compound; system; method; remark; result
HfO2 (polar orthorhombic Pca2₁) doped with La on 6.25% of the cation sublattice and charge-balanced by vacancies on 1.56% of O sites; (111) film, ε_xx = ε_yy = 0%, single SQS cell (Hf30La2O63); r²SCAN+rVV10; not checked against measurements; "cell length a 5.260 Å; lattice constant b 5.045 Å; unit-cell dimension along the c axis 5.095 Å"
free-standing (100) slab of tetragonal (P42/nmc) HfO2 with 8 cation layers; indexed in a 3.6 × 3.6 × 5.2 Å basis, double-sided NH3 adsorption, 1 per side per 37 Å² cell; r²SCAN on r²SCAN+rVV10 geometries; "not checked against measurements; it may have no barrier to the lower form; rough, as the bare film leaves this phase; only metastable"; average adsorption energy E_ads per NH3 molecule, referenced to the clean slab (negative if favourable) -0.728 eV
InP (space group F-43m) doped with 7.3×10²⁰ cm⁻³ Cd occupying 3.7% of the In sublattice; ordered neutral dopants, r2SCAN+rVV10 lattice parameters of the pristine host, spin-orbit coupling neglected; r²SCAN; not checked against measurements; VBM position above E_F in the charged, jellium-compensated undoped cell with the same hole count 0.195 eV
TiO2 (anatase, 8 f.u.) with Ti partially replaced by 1 Zn and 2 Ta; lowest-energy arrangement identified, unstressed, Cm, a ≤ b in the ideal anatase setting; LDA; not checked against measurements; "a-axis length 3.760 Å; lattice parameter b 3.774 Å; length of lattice vector c 9.784 Å; formula unit volume V_fu 34.71 Å³; maximum lattice angle deviation from 90° 0.2 degrees"